transition-state theory on ωB97M-V//r²SCAN+rVV10 gives the reaction Si3H8 → SiH(SiH3)2* + H* (opening one of the surface's Si-Ge bonds) on H-terminated Si$_{0.5}$Ge$_{0.5}$(100)-(2×1) (one H per dimer atom) (10 Pa gas pressure, 1.22 nm² cell) (remark: r2SCAN+rVV10 missed its lab check on sticking probabilities; one random arrangement of the alloy; with estimated vibrations) a log10 of the rate constant of the reaction from the adsorbed state in s⁻¹ (250 °C) of -8.1.
transition-state theory on ωB97M-V//r²SCAN+rVV10 gives the reaction MoOF3* + H2 → MoHF3(OH)* on NH$_2$/NH$_3$-terminated AlN(0001) (75%/25% of top-layer Al sites) after N-H* + MoOF$_4$ → N-MoOF$_3$* + HF (10 Pa gas pressure, 1.00 nm² cell) (remark: not checked against measurements; the adsorbed and transition states count from slightly different forms of the surface; the polar slab has an unscreened field; the precursor's own reaction is doubtful; the reference surface relaxed to a lower form; with estimated vibrations) a log10 of the rate constant of the reaction from the adsorbed state in s⁻¹ (250 °C) of -8.5.
transition-state theory on optB88-vdW//r²SCAN+rVV10 gives the reaction O-[C10H23Si]* + MoO2Cl2 → O-MoOCl2(O[C10H23Si])* at a full inhibitor layer of (dimethylamino)dimethyl(octyl)silane (bound by SiMe2(nOct)(NMe2) + H* → SiC10H23* + C2H7N; 2.7 per nm²), less one molecule per cell, on a-Al$_2$O$_3$ (7.2 OH/nm²) (10 Pa gas pressure, 1.11 nm² cell) (remark: not checked against measurements; one patch of a glass that a learned potential made; the slab has a lower form; with estimated vibrations) a log10 of the rate constant of the reaction from the adsorbed state in s⁻¹ (400 °C) of 2.7.
transition-state theory on optB88-vdW//r²SCAN+rVV10 predicts that the reaction Mo(cht)(CO)2* + H2 → Mo(cht)(CO)(H2)* + CO on β-Si3N4(0001) with 6.0 OH and 6.0 NH per nm², carrying the product of Mo(cht)(CO)3 → Mo(cht)(CO)2* + CO (1.50 nm² cell, gas at 10 Pa) (remark: not checked against measurements; a lower path may exist; the precursor's own reaction is doubtful; the slab has a lower form) has a log10 of the rate constant of the reaction from the adsorbed state in s⁻¹ (250 °C) of -5.1.
transition-state theory on HSE06-D3(BJ)//r²SCAN+rVV10 gives the reaction SiCl4 → SiCl3* + Cl* on clean Ge(100)-p(2×2) with buckled dimers (10 Pa gas pressure, 1.28 nm² cell) (remark: r2SCAN+rVV10 missed its lab check on sticking probabilities; a lower path may exist) a log10 of the rate constant of the reaction from the adsorbed state in s⁻¹ (250 °C) of 7.3, a log10 of the reverse rate constant in s⁻¹ (250 °C) of -5.2 and a log10 of the reaction probability per collision (250 °C) of -3.2.
transition-state theory on optB88-vdW//r²SCAN+rVV10 predicts that the reaction Ru(EtCp)2 → C14H17Ru* + H* (by C-H scission; Ru(EtCp)2 = bis(ethylcyclopentadienyl)ruthenium) at a full inhibitor layer of butylphosphonic acid (bound by BuPO3H2 → PC4H10O3* + ½ H2; 5.4 per nm²) on pristine Co(0001) (10 Pa gas pressure, 1.47 nm² cell) (remark: not checked against measurements; a structure isn't fully relaxed; a surface atom is drawn up, over an unknown barrier; from a constrained structure, not a true saddle; the inhibitors move aside, over an unknown barrier; with estimated vibrations) has a log10 of the rate constant of the reaction from the adsorbed state in s⁻¹ (250 °C) of -39.9.
transition-state theory on optB88-vdW//r²SCAN+rVV10 predicts that the reaction HfCp(NMe2)3 → Hf(C5H5)(NMe2)2* + NMe2* (HfCp(NMe2)3 = (cyclopentadienyl)tris(dimethylamido)hafnium) on Ru(0001)-(2×2)-O (0.25 ML, hcp sites) (10 Pa gas pressure, 1.01 nm² cell) (remark: r2SCAN+rVV10 missed its lab check on sticking probabilities; crowded by its periodic images; the adsorbed molecule has a nearly broken bond) has a log10 of the rate constant of the reaction from the adsorbed state in s⁻¹ (250 °C) of 9.0.
transition-state theory on optB88-vdW//r²SCAN+rVV10 gives the reaction O-[C6H15Si]* + HfCl4 → O-HfCl3* + [C6H15Si]Cl at a full inhibitor layer of (tert-butyl)(dimethylamino)dimethylsilane (bound by SiMe2(tBu)(NMe2) + H* → SiC6H15* + C2H7N; 2.1 per nm²), less one molecule per cell, on amorphous SiO2 with 4.1 OH per nm² (1.45 nm² cell, gas at 10 Pa) (remark: not checked against measurements; one patch of a glass that a learned potential made; the slab has a lower form; with estimated vibrations) a log10 of the rate constant of the reaction from the adsorbed state in s⁻¹ (250 °C) of -6.6.
transition-state theory on optB88-vdW//r²SCAN+rVV10 gives the reaction [C6H5N]H* + Zr(NMe2)4 → [C6H5N]Zr(NMe2)3* + HNMe2 (Zr(NMe2)4 = tetrakis(dimethylamido)zirconium) at a full inhibitor layer of aniline (bound by aniline + OH* → C6H6N* + H2O; 2.3 per nm²), less one molecule per cell, on hydroxylated m-ZrO$_2$(-111), bridging OH coverage 4.5 nm⁻² (10 Pa gas pressure, 1.33 nm² cell) (remark: not checked against measurements; with estimated vibrations) a log10 of the rate constant of the reaction from the adsorbed state in s⁻¹ (250 °C) of 1.3.
transition-state theory on optB88-vdW//r²SCAN+rVV10 predicts that the reaction MoH(C5H5)2* + H2 → MoH2(C5H5)* + CpH on O-MoH(C$_5$H$_5$)$_2$*-modified a-TiO$_2$ (4.1 OH per square nanometre), the chemisorbed product of O-H* + MoCp2H2 → O-MoH(C$_5$H$_5$)$_2$* + H$_2$ (10 Pa gas pressure, 1.46 nm² cell) (remark: not checked against measurements; a lower path may exist; one patch of a glass that a learned potential made; the adsorbed and transition states count from slightly different forms of the surface; the reference surface relaxed to a lower form; the surface rearranged as it relaxed; with estimated vibrations) has a log10 of the rate constant of the reaction from the adsorbed state in s⁻¹ (250 °C) of -5.9.
transition-state theory on rev-vdW-DF2//r²SCAN+rVV10 predicts that the reaction O-H* + HfCl4 → O-HfCl3* + HCl at a full inhibitor layer of butanethiol (bound by BuSH + NH2* → C4H9S* + NH3; 3.8 per nm²) on aminated m-HfO$_2$(001) (3.8 μ-NH$_2$ and 3.8 μ-OH per nm²) (10 Pa gas pressure, 1.06 nm² cell) (remark: not checked against measurements; from a constrained structure, not a true saddle; the slab has a lower form; the top is only an upper limit; the top may be a constrained point on the way into the layer; with estimated vibrations) has a log10 of the rate constant of the reaction from the adsorbed state in s⁻¹ (250 °C) of 4.7 and a log10 of the reaction probability per collision (250 °C) of -10.1.
transition-state theory on rev-vdW-DF2//r²SCAN+rVV10 predicts that the reaction O-H* + HfCl4 → O-HfCl3* + HCl at a full inhibitor layer of (dimethylamino)trimethylsilane (bound by SiMe3(NMe2) + H* → SiC3H9* + C2H7N; 2.8 per nm²) on native oxide of Co metal (wurtzite CoO(0001) model, 5.7 bridging OH groups per nm²) (10 Pa gas pressure, 1.40 nm² cell) (remark: not checked against measurements; from a constrained structure, not a true saddle; the inhibitors move aside, over an unknown barrier; the top may be a constrained point on the way into the layer; this method nearly closes the oxide's gap; with estimated vibrations) has a log10 of the rate constant of the reaction from the adsorbed state in s⁻¹ (250 °C) of -4.6.
transition-state theory on rev-vdW-DF2//r²SCAN+rVV10 predicts that the reaction Mo(NtBu)2(NMe2)2 → Mo(NtBu)2(NMe2)* + NMe2* (Mo(NtBu)2(NMe2)2 = bis(tert-butylimido)bis(dimethylamido)molybdenum) at a full inhibitor layer of aniline (bound by aniline → C6H6N* + ½ H2; 2.7 per nm²) on pristine W(110) (10 Pa gas pressure, 1.48 nm² cell) (remark: not checked against measurements; with estimated vibrations) has a log10 of the rate constant of the reaction from the adsorbed state in s⁻¹ (250 °C) of -14.1.
transition-state theory on rev-vdW-DF2//r²SCAN+rVV10 predicts that the reaction Mo(C6H6)2 → Mo(C6H6)* + C6H6* on bare Cu(111) (0.88 nm² cell, gas at 10 Pa) (remark: this method missed its lab check on sticking probabilities; a lower path may exist; crowded by its periodic images; with estimated vibrations) has a log10 of the rate constant of the reaction from the adsorbed state in s⁻¹ (250 °C) of -3.5.
transition-state theory on HSE06-D3(BJ)//r²SCAN+rVV10 gives the reaction O-H* + Ru(EtCp)2 → O-Ru(EtCp)* + EtCpH (Ru(EtCp)2 = bis(ethylcyclopentadienyl)ruthenium) at a full inhibitor layer of aniline (bound by aniline + OH* → C6H6N* + H2O; 3.3 per nm²) on hydroxylated hexagonal La2O3(0001), with 10.0 OH per nm² (1.20 nm² cell, gas at 10 Pa) (remark: not checked against measurements; from a constrained structure, not a true saddle; the slab has a lower form; the surface has many forms, and lower ones may exist; with estimated vibrations) a log10 of the rate constant of the reaction from the adsorbed state in s⁻¹ (250 °C) of -43.4.
transition-state theory on optB88-vdW//r²SCAN+rVV10 predicts that the reaction [C2H3O2]* + MoO2Cl2 → Cl* + [C2H3O2]MoO2Cl* at a full inhibitor layer of acetic acid (bound by AcOH + OH* → C2H3O2* + H2O; 4.1 per nm²), less one molecule per cell, on a-MoO$_3$ surface (4.1 OH nm⁻²) representing the native oxide of molybdenum (10 Pa gas pressure, 1.46 nm² cell) (remark: not checked against measurements; a structure isn't fully relaxed; from a constrained structure, not a true saddle; one patch of a glass that a learned potential made; the reference layer relaxed to a lower form; with estimated vibrations) has a log10 of the rate constant of the reaction from the adsorbed state in s⁻¹ (400 °C) of 8.8.